tetragonal Ca2Ag4Zn3In in P-4m2 was studied in r2SCAN meta-GGA, where its principal EFG component Vzz at the Ca site equals 1.29 ×10²¹ V/m², its Ca-site field-gradient asymmetry parameter equals 0.12, its magnitude of the Ca quadrupole coupling constant equals 1.27 MHz, its highest-frequency Ca NQR line equals 0.272 MHz, its principal EFG component Vzz at the In site equals -8.83 ×10²¹ V/m² and its In-site field-gradient asymmetry parameter equals 0.00.